Computed values

crystal & system & method & remark & result \\
\hline
Co(0001) (clean surface) & N atom (bonded to 3 H, and to Co of the surface) of intact adsorbed NH3, coverage 1.19 × 10¹⁴ cm⁻² & r²SCAN on r²SCAN+rVV10 geometries & - & ground-state q_Bader(N) -1.21 e; Bader charge on core-ionised N, counting the hole's positive charge -1.33 e; adsorbate Bader electron gain in the core-hole state (overstates charge transfer) 0.47 \\
antipolar orthorhombic (Pbca) ZrO2 with Y on 9.38% of the cation sites and V on 9.38% of the cation sites & stress-free, one quasi-random Zr26Y3V3O64 cell & HSE06 on r²SCAN+rVV10 geometries & not checked against measurements; the polar phase is strongly distorted & E − E_Pca2_1 51.4 meV per formula unit \\
elemental silicon & Te_Si-Au_Si, charge +1, spin 1, about C3v symmetry, nucleus: Si with 4 Si at 2.34 to 2.36 Å, 3.86 Å from the atom with the most spin, mean of 6 alike & HSE06 & the ground state is unsure & net unpaired spin inside the atomic Voronoi polyhedron 0.041 electrons; site-projected net spin of s character (PAW sphere) 0.002 electrons; N_p↑ − N_p↓ in the atom's PAW sphere 0.011 electrons; d-orbital spin population in the atom's PAW sphere 0.004 electrons \\
non-crystalline In–Ga–Zn oxide with [In]:[Ga]:[Zn] = 1:2:1 & O atom (neighbours Ga at 1.85 Å (which has 4 O), Ga at 1.95 Å (4 O), Ga at 1.97 Å (4 O); 2.09 Å from the defect) at an O vacancy (charge +2; the missing O was bonded to 2 Ga and 1 Zn; nearest metals Ga at 1.9 Å, Zn at 2.3 Å, Ga at 2.6 Å, Zn at 3.2 Å and Zn at 3.2 Å) & HSE06 on r²SCAN geometries & such values missed their lab check; a learned potential made the glass & NQCC C_Q for ¹⁷O 6.45 MHz; EFG asymmetry parameter η 0.06 \\